Simulation summary

tetragonal BeHgGeTe₄ (I4̄, No. 82) by r2SCAN0 → theoretical band gap 1.72 eV
YNi2B2C (I4/mmm), +2.4% biaxial strain in the (100) plane, other dimensions held by HSE → theoretical band gap 0.00 eV [measured: unstrained YNi2B2C (I4/mmm): band gap = 0 eV (a metal, no gap)]
monoclinic Mg₆Ga₃Si₂Ge (C2, No. 5), -1.6% biaxial strain in the (001) plane by HISS → theoretical band gap 0.00 eV
rhombohedral PbSnSSe (R3̄m, No. 166), -2% biaxial strain in the (0001) plane by HSE → theoretical band gap 0.00 eV